First-principles data

Crystal	Space group	System	Functional	Remark	Result
SiCl3CH3 adsorbed on Ni-terminated δ-Ni2Si(100) (axes b < a < c)	-	-	optB88-vdW//rev-vdW-DF2	the same calculation in rev-vdW-DF2 missed its lab check on binding energies	harmonic free energy of adsorption at 10 Pa and 200 °C 0.18 eV; harmonic free energy of adsorption at 10 Pa and 300 °C 0.43 eV; harmonic free energy of adsorption at 10 Pa and 400 °C 0.68 eV
monoclinic HfO₂(010) sandwiched between TiN(001) electrodes with an excess of 7.5 O atoms/nm²	-	O atom (bonded to 2 Ti at 1.76 to 2.13 Å and 1 Hf at 2.09 Å; 3.1 Å from the defect's centre; 2.0 Å into the monoclinic HfO2(010) from the electrode's outer plane) at Si on Hf's site (3.4 Å into the monoclinic HfO2(010) from the electrode's outer plane) in a stack	LAK ΔSCF on r2SCAN geometries	atoms' shifts narrowly missed their lab check; one small model of the interface; the oxide's binding energies are probably too high	O 1s core-level binding energy referenced to EF and calibrated against one experimental peak 529.78 eV
an O vacancy in amorphous In-Ga oxide (In:Ga = 1:1)	-	180-atom sample no. 1	hybrid DFT (HSE06)	a learned potential made the glass; not checked against measurements; the RPA puts such levels lower in energy; corrected for the glass's own relaxation	EC − ε(+2/0) with each charge state at its lowest-energy site -0.35 eV
ordinary oxygen site in the vicinity of the interface of amorphous Al₂O₃ on amorphous InGaZnO₄	-	0.2 Å into the amorphous InGaZnO4 from interface 1, total charge +1, reaction: O-H → H on another O, sought towards the channel's middle	DFT (r2SCAN)	one path at one site in one model; only H's modes are counted; not checked against measurements	zero-point energy contribution to the forward reaction barrier for hydrogen (¹H) -0.143 eV; ΔZPE of the forward barrier for D -0.101 eV; zero-point shift of the backward barrier, protium -0.144 eV; zero-point energy correction to the reverse barrier for deuterium -0.102 eV; reaction ZPE change, products minus reactants, with ¹H 0.001 eV; ΔZPE of reaction for D 0.001 eV
one Fe atom on an ideal, vacancy-free InSe ML membrane (freestanding)	-	in its most strongly bound position	r2SCAN+rVV10	-	distance from the sheet's mid-plane 0.00 Å; Bader charge of Fe -0.01 e; m_Hirshfeld(Fe) 2.13 μ_B; total magnetisation 2 μ_B; closest Fe–In distance 2.65 Å
HfO2	P21/c	cleavage on the (100) plane, baddeleyite structure, axes a < b < c, β = 100°, cut between atomic planes 0.72 Å apart, with O outermost on both sides	DFT (r2SCAN)	-	unrelaxed E_sep (opening δ = 0.15 Å) 0.219 J/m2; unrelaxed E_sep (opening δ = 0.3 Å) 0.712 J/m2; unrelaxed E_sep (opening δ = 0.45 Å) 1.306 J/m2; unrelaxed E_sep (opening δ = 0.6 Å) 1.905 J/m2; unrelaxed E_sep (opening δ = 0.8 Å) 2.625 J/m2; unrelaxed E_sep (opening δ = 1.05 Å) 3.341 J/m2
gaseous Si(CF3)4	-	name: tetrakis(trifluoromethyl)silane	binary-encounter-Bethe (BEB) theory on Hartree-Fock orbitals with an ωB97M-V threshold	not checked against measurements; its ionization threshold is unsure	total cross section for ionization by electron impact at 15 eV 0.309 Å²; total cross section for ionization by electron impact at 20 eV 1.22 Å²; total cross section for ionization by electron impact at 30 eV 6.04 Å²; total cross section for ionization by electron impact at 50 eV 12.8 Å²; total cross section for ionization by electron impact at 70 eV 16.0 Å²; total cross section for ionization by electron impact at 100 eV 17.8 Å²
dissociative ionization of gaseous SeOF₂ into SeOF + F⁺ + 2 e⁻ by electron impact	-	-	CCSD(T)//ωB97X-D3(BJ)	not checked against measurements	thermochemical onset at 0 K 21.10 eV
a shorted capacitor of tetragonal (P4mm) PbTiO3 (001) between Rh-ended RhAl(001) electrodes	-	16 cation planes thick, ending in TiO2 below and PbO above, CsCl-type RhAl strained to fit the film, abrupt single-domain model, polarized away from the top interface, planes counted from the interface that the polarization points away from	r2SCAN+rVV10	not checked against measurements; the electrode is strained by up to 7.8%	mean QTAIM charge of the cations in cation plane 7 1.43 e; mean QTAIM charge of the cations in cation plane 8 2.30 e; mean QTAIM charge of the cations in cation plane 9 1.43 e; mean QTAIM charge of the cations in cation plane 10 2.30 e; mean QTAIM charge of the cations in cation plane 11 1.43 e; mean QTAIM charge of the cations in cation plane 12 2.30 e
bixbyite In₂O₃	Ia3̄	Cu_{In}, lowest formation energy configuration for each q	DD-r2SCAN	the supercell may bias an open shell's anisotropy; not checked against measurements	dE_f/dε for biaxial strain in the (001) plane, tension positive, q = 0 101 meV/%; dE_f/dε for uniaxial stress ∥ [110] (ε > 0 in tension, q = 0, min. over orientations) 26 meV/%; dE_f/dε for uniaxial stress ∥ [110] (ε > 0 in tension, q = 0, max. over orientations) 44 meV/%
aqueous cleavage of the Ga-O bond of Ga(OH)2(H2O)-OZn(OH)(H2O)2 (a cluster model of an oxide of In, Ga, Zn or Sn, such as IGZO or ITO) by HF with H3O⁺	-	with 3 extra waters treated explicitly, 1 mol L⁻¹ preassembled etchant, metal first coordinates the incoming group	ωB97M-V/C-PCM//B3LYP-D4	this method missed its lab check; the change with temperature is unreliable; the metal has fewer neighbors than in many solids, so may react far more easily than its film; the metal may hold too few waters; ωB97M-V's barriers on metals are below measured ones; forms with a further bridge, which can be much lower, were left out	log10 of the pseudo-first-order Eyring rate constant per bond in s⁻¹ at 80 °C and 1 mol/L preassociated etchant 2.3
tetragonal TiAl	P4/mmm	N interstitial migration, rate-limiting transition state for 3D diffusion, N with 2 Al and 2 Ti neighbors	DFT (r2SCAN)	run without spin, though r2SCAN would give the crystal moments	lower local-mode energy ħω_⊥ of nitrogen transverse to the path (frozen host) 59 meV; ħω of N (stiffer of two modes perpendicular to the path, fixed host) 80 meV